Calculated properties

Calculations on a neutral La vacancy (18-fold site) in La3Ag5Zn6 (space group C2/m) (28-atom cell) with DFT-PBEsol yield a DOS near E_F (about ±0.4 eV) of 0.550 states/eV per atom. With PBEsol+DMFT, we obtain for Co substituting for Ni (next to 6 Pt and 3 Y) in trigonal YPtNi (space group P31m, #157) (1 of 9 replaced) a long-time d-shell moment in the paramagnet (maximum over sites) of 0.640 μB and an instantaneous d-shell moment (maximum over sites) of 1.524 μB.